Simulation summary

Calculations on an Au atom occupying a Si lattice site (Au$_{\mathrm{Si}}$) in β-trisilicon tetranitride (charge -2, spin 1/2, about C1 symmetry, nucleus: N with 2 Si at 1.66 to 1.67 Å and 1 Au at 2.09 Å, 2.09 Å from the atom with the most spin) with r²SCAN on HSE06 geometries yield a ¹⁴N quadrupole coupling constant e²qQ/h of -2.97 MHz and a Voronoi spin population of the atom of 0.258 electrons. Calculations on the vacancy-O pair (V$_{\mathrm{Al}}$–O$_{\mathrm{N}}$) in wurtzite aluminium nitride in P6$_3$mc, No. 186 (charge 0, spin 1, about Cs symmetry, nucleus: N with 3 Al at 1.82 to 1.83 Å, 3.36 Å from the atom with the most spin) with r²SCAN on HSE06 geometries yield a ¹⁴N quadrupole coupling constant e²qQ/h of 1.84 MHz and a Voronoi spin population of the atom of 0.296 electrons. Calculations on a Cu atom occupying a Ga lattice site (Cu$_{\mathrm{Ga}}$) in wurtzite gallium mononitride (charge -1, spin 1/2, about Cs symmetry, nucleus: N with 3 Ga at 1.92 Å and 1 Cu at 1.96 Å, 1.96 Å from the atom with the most spin) with r²SCAN on HSE06 geometries yield a ¹⁴N quadrupole coupling constant e²qQ/h of 0.50 MHz and a Voronoi spin population of the atom of 0.187 electrons.